Simulation summary

With r²SCAN+rVV10, we obtain for F-43m LiAlGe(110) with a P-4m2 AlInAs₂(100) [zincblende (110)] overlayer a work of interfacial separation of 1.86 J/m^2, a minimum atom–atom distance between film and substrate of 2.51 Å and an interface dipole (ID) of 0.51 eV.
Calculations on Fd-3m Gd₂Ti₂O₇(110) with a F-43m BeS(110) overlayer with r²SCAN+rVV10 yield a work of interfacial separation of 1.07 J/m^2, a minimum atom–atom distance between film and substrate of 1.55 Å and an interface dipole (ID) of 1.44 eV.
Calculations on P6₃/mmc GaS(0001) with a Cmcm BaPdS₂(110) overlayer with r²SCAN+rVV10 yield a work of interfacial separation of 0.30 J/m^2, a minimum atom–atom distance between film and substrate of 3.50 Å and an interface dipole (ID) of -0.83 eV.
Calculations on P2/c YTaO₄(001) with a Pnma LaRhO₃(110) overlayer with r²SCAN+rVV10 yield a work of interfacial separation of 1.41 J/m^2, a minimum atom–atom distance between film and substrate of 2.03 Å and an interface dipole (ID) of -1.48 eV.
Calculations on Pmc2₁ ScAlN₂(010) [wurtzite (10-10)] with a P6₃/mmc Be(0001) overlayer with r²SCAN+rVV10 (remark: this method failed a lab check: work of separation) yield a work of interfacial separation of 2.30 J/m^2.
With r²SCAN+rVV10, we obtain for the interface between Bi(0001) and Al-ended Nb₂AlC(0001) a work of separation (WoS) of 1.09 J/m^2, a work of adhesion (limited to the metal's work of cohesion) of 0.62 J/m^2, a Young's contact angle of 0 degrees and an interface distance d_int of 2.46 Å.
Calculations on the interface between TiAl(101) and polar orthorhombic hafnia-type ZrO₂(100) with r²SCAN+rVV10 (remark: this method failed a lab check: a work of adhesion's change between two substrates) yield a work of separation (WoS) of 2.15 J/m^2, a work of adhesion (limited to the metal's work of cohesion) of 2.15 J/m^2 and a Young's contact angle of 87 degrees.
With r²SCAN+rVV10, we obtain for P6₃/mmc InGaO₃(11-20) with a Fm-3m CaSe(100) overlayer a work of interfacial separation of 1.73 J/m^2, a minimum atom–atom distance between film and substrate of 2.30 Å and an interface dipole (ID) of -0.32 eV.
With r²SCAN+rVV10, we obtain for Fddd RuAl₂(001) with a Pm-3m Ti₃InN(110) overlayer (remark: this method failed a lab check: work of separation) a work of interfacial separation of 3.91 J/m^2.
Calculations on Pnma K₂SO₄(010) with a R-3 BaSnF₆(01-12) overlayer with r²SCAN+rVV10 yield a work of interfacial separation of 0.49 J/m^2, a minimum atom–atom distance between film and substrate of 2.17 Å and an interface dipole (ID) of 0.91 eV.
With r²SCAN+rVV10, we obtain for Pca2₁ HfO₂(210) with an I-42d CuAlS₂(101) overlayer a work of interfacial separation of 1.95 J/m^2, a minimum atom–atom distance between film and substrate of 1.80 Å and an interface dipole (ID) of 1.71 eV.
Calculations on Fd-3m MgCu₂(111) with a Fm-3m VH₂(111) overlayer with r²SCAN+rVV10 yield a work of interfacial separation of 2.41 J/m^2, a minimum atom–atom distance between film and substrate of 1.71 Å and a contact potential difference of 0.07 eV.
With r²SCAN+rVV10, we obtain for I-42d CdSnAs₂(100) with an Ibam SiSe₂(010) overlayer a work of interfacial separation of 0.24 J/m^2, a minimum atom–atom distance between film and substrate of 3.17 Å and an interface dipole (ID) of -0.22 eV.
Calculations on P6/mmm TiB2(0001) on Pm-3m Fe4N(111) with r²SCAN+rVV10 yield a work of interfacial separation of 5.65 J/m^2, a minimum atom–atom distance between film and substrate of 2.09 Å and a contact potential difference of -0.81 eV.
Calculations on Rh(111) on ScPO4(100) (zircon structure) with r²SCAN+rVV10 (remark: this method failed a lab check: a work of adhesion's change between two substrates) yield a work of separation (WoS) of 0.83 J/m^2, a work of adhesion (limited to the metal's work of cohesion) of 0.83 J/m^2 and a Young's contact angle of 134 degrees.
Calculations on R-3m Ba₃P₂O₈(0001) with a R-3m B₁₃C₂(0001) overlayer with r²SCAN+rVV10 (remark: this method failed a lab check: work of separation) yield a work of interfacial separation of 0.97 J/m^2.
Calculations on P2₁/m TaSe₃(10-1) with a P6₃/mmc Ti₂InN(0001) overlayer with r²SCAN+rVV10 yield a work of interfacial separation of 2.57 J/m^2, a minimum atom–atom distance between film and substrate of 2.36 Å and a contact potential difference of -0.39 eV.
Calculations on Pnma YScO₃(110) with a P-62m Pd₂Si(11-21) overlayer with r²SCAN+rVV10 (remark: this method failed a lab check: work of separation) yield a work of interfacial separation of 1.35 J/m^2.
Calculations on P6₃mc BeO(11-20) with a P6₃/mmc Cr₂AlC(0001) overlayer with r²SCAN+rVV10 (remark: this method failed a lab check: work of separation) yield a work of interfacial separation of 1.37 J/m^2.
With r²SCAN+rVV10, we obtain for Fm-3m CaSe(100) on P-3m1 Ba5Ta4O15(0001) a work of interfacial separation of 0.47 J/m^2, a minimum atom–atom distance between film and substrate of 2.27 Å and an interface dipole (ID) of 1.71 eV.
Calculations on I-42d ZnGeP₂(110) with a Fm-3m Ag(111) overlayer with r²SCAN+rVV10 (remark: this method failed a lab check: work of separation) yield a work of interfacial separation of 1.41 J/m^2.
With r²SCAN+rVV10, we obtain for Fm-3m Xe(110) with a Pnma LaCrO₃(001) overlayer a work of interfacial separation of 0.21 J/m^2, a minimum atom–atom distance between film and substrate of 3.50 Å and an interface dipole (ID) of 0.55 eV.
With r²SCAN+rVV10, we obtain for Pm-3m PbTiO₃(100) with a F-43m InAs(100) overlayer a work of interfacial separation of 0.69 J/m^2, a minimum atom–atom distance between film and substrate of 2.27 Å and an interface dipole (ID) of 0.72 eV.
Calculations on I4/mmm Ba₂HfS₄(001) with a P4/mbm YB₄(001) overlayer with r²SCAN+rVV10 (remark: this method failed a lab check: work of separation) yield a work of interfacial separation of 1.98 J/m^2.